{"compound": "ordered GaTe0.5Se0.5", "system": "isolated sheet", "method": "HSEsol", "remark": "doubtful", "electron affinity [eV]": 3.8}